Simulation summary

Within DD-PBE0 on HSE06 geometries, Ru on Al's site in wurtzite AlN (P63mc) (charge +2, spin 1/2, about Cs symmetry, nucleus: Al with 4 N at 1.85 to 2.01 Å, 3.03 Å from the atom with the most spin) (remark: the isotropic part lacks core polarization) is found to have a ²⁷Al Fermi contact coupling A$_{iso}$ of 18.3 MHz and a ²⁷Al dipolar hyperfine coupling b (A$_{∥}$ = a$_{iso}$ + 2b) of 3.21 MHz.